Computed values

GGA-PBEsol run on tetragonal platinum selenide PtSe (P4_2/m), (110) face, 11.9 Å slab finished: WF = 4.8 eV
GGA-PBEsol run on Pt-Au compound PtAu3, slab cut parallel to the (11-20) plane, t_film ≈ 7 Å, surface ∥ parent {110}_cubic, outermost Au → Ni finished: WF = 4.7 eV
HSE06 run on hexagonal niobium nickel indium carbide Nb4NiInC2 (P-6m2), (11-20) face, 6.2 Å slab finished: WF = 3.5 eV
GGA-PBEsol run on rhombohedral Ca-Ir-Rh-Al compound CaIr2RhAl4 (R-3m), (10-10) face, 6.1 Å slab finished: WF = 3.1 eV
r2SCAN+SOC run on orthorhombic In-Sn compound InSn (Pmmn), (001) face, 20.1 Å slab (remark: doubtful) finished: WF = 4.1 eV
N12 run on Hf2Pt3 (I4/mmm), (001) surface, 7.3 Å film (remark: doubtful) finished: WF = 4.8 eV
GGA-PBEsol run on Y-Pt-Sn compound YPt2Sn, slab cut parallel to the (10-10) plane, ~12 Å thick, outermost Pt replaced by Pd finished: WF = 3.6 eV
r²SCAN run on hexagonal Ti3AsSe3 (P6_3/m), (0001) face, 8.8 Å slab finished: WF = 4.5 eV
GGA-PBEsol run on orthorhombic La-Pd compound La3Pd (Cmcm), (110) face, 11.0 Å slab finished: WF = 2.8 eV
GGA-PBEsol run on tetragonal Sc-Nb-Zn compound Sc2NbZn (P4/mmm), (110) face, 6.5 Å slab finished: WF = 3.6 eV
r²SCAN run on NiAs-type NbS (P63/mmc), (11-20) surface, 4.9 Å film finished: WF = 3.6 eV
HSE06 run on tetragonal Fe-Ni-Al compound Fe4NiAl5 (P4/mmm), (110) face, 4.0 Å slab (remark: doubtful) finished: WF = 4.4 eV
HSE06 run on CaAu2GaAl, (100) film, about 8 Å thick finished: WF = 3.9 eV
r²SCAN run on Zr2TaGe2 (P4/mbm), (100) surface, 10.4 Å film finished: WF = 3.8 eV
rVV10 run on trigonal PtPdTe3Se (P3m1), freestanding sheet, 2-layer (remark: doubtful) finished: WF = 5.5 eV
GGA-PBEsol run on monoclinic Fe-Pd-Ni compound FePdNi4 (C2/m), (110) face, 6.4 Å slab finished: WF = 4.9 eV